Compound; Symmetry; Case; Method; Remark; me* [m0]; experimental value
In2GeSiO7; Cm, monoclinic; -; GGA-PBEsol; -; 0.29; -
LaAlSc2O6; P-3m1; -; GGA-PBEsol; doubtful; 0.87; -
AlB3N4; Imm2, orthorhombic; at 1.5 GPa; PBEsol+D3(BJ); -; 0.54; -
BaCaZr2O6; Imm2, orthorhombic; same cell size and shape as BaCaTi2O6; GGA-PBEsol; -; 0.86; -
YSc2AlN4; C2; +0.75% biaxial strain in the (100) plane; GGA-PBEsol; doubtful: the gap is so narrow that the bands may be inverted; 0.27; -
K2SeBr6; Fm-3m; +0.5% uniaxial strain along [110]; LDA; doubtful; 0.26; -
InAlN2; R3m, rhombohedral; -; MS2; -; 0.13; -
2H-SiC; P63mc, hexagonal; +2.4% biaxial strain parallel to (10-10); RPBE; doubtful; 0.38; unstrained SiC (α, P63mc): electron mass = 0.6 m_e (averaged effective mass)